Simulation summary

[r2SCAN meta-GGA] triclinic Li4As2O7 (lithium pyroarsenate) (space group #2), for T = 600 K: 50% thermal conductivity accumulation frequency at 100 nm grain size = 62 cm-1, 90% thermal conductivity accumulation frequency at 100 nm grain size = 263 cm-1
[r2SCAN+rVV10] BeSiSb2 (space group I-42d), at 300 K: 50% thermal conductivity accumulation frequency at 100 nm grain size = 89 cm-1, 90% thermal conductivity accumulation frequency at 100 nm grain size = 125 cm-1
[r2SCAN meta-GGA] rhombohedral Ba3Te2O9 (space group #167), for T = 300 K: 50% thermal conductivity accumulation frequency at 100 nm grain size = 85 cm-1, 90% thermal conductivity accumulation frequency at 100 nm grain size = 357 cm-1
[r2SCAN meta-GGA] rhombohedral La6WO12 (space group #148), for T = 600 K: 50% thermal conductivity accumulation frequency at 100 nm grain size = 55 cm-1, 90% thermal conductivity accumulation frequency at 100 nm grain size = 166 cm-1
[r2SCAN+rVV10] trigonal GeSiTe3 (space group #162), for T = 600 K: 50% thermal conductivity accumulation frequency at 100 nm grain size = 37 cm-1, 90% thermal conductivity accumulation frequency at 100 nm grain size = 74 cm-1
[r2SCAN meta-GGA] orthorhombic PrV2O6(IO3) (space group #57), for T = 600 K: 50% thermal conductivity accumulation frequency at 100 nm grain size = 78 cm-1, 90% thermal conductivity accumulation frequency at 100 nm grain size = 611 cm-1
[r2SCAN meta-GGA] chopinite Mg3(PO4)2 (space group P21/c), at 300 K: 50% thermal conductivity accumulation frequency at 100 nm grain size = 105 cm-1, 90% thermal conductivity accumulation frequency at 100 nm grain size = 228 cm-1
[r2SCAN meta-GGA] Ca3Ga2P4 (space group Pnnm), at 300 K: 50% thermal conductivity accumulation frequency at 100 nm grain size = 76 cm-1, 90% thermal conductivity accumulation frequency at 100 nm grain size = 194 cm-1
[r2SCAN+rVV10] WMoTeSeS2 (space group P3m1), at 600 K: 50% thermal conductivity accumulation frequency at 100 nm grain size = 98 cm-1, 90% thermal conductivity accumulation frequency at 100 nm grain size = 151 cm-1
[r2SCAN meta-GGA] Bi2MgS4 (space group C2/m), at 300 K: 50% thermal conductivity accumulation frequency at 100 nm grain size = 44 cm-1, 90% thermal conductivity accumulation frequency at 100 nm grain size = 164 cm-1
[r2SCAN+rVV10] monoclinic PdSiSeS2 (space group #12), for T = 300 K: 50% thermal conductivity accumulation frequency at 100 nm grain size = 73 cm-1, 90% thermal conductivity accumulation frequency at 100 nm grain size = 182 cm-1
[r2SCAN+rVV10] tetragonal MnRuSe2 (space group #115), for T = 300 K: 50% thermal conductivity accumulation frequency at 100 nm grain size = 55 cm-1, 90% thermal conductivity accumulation frequency at 100 nm grain size = 118 cm-1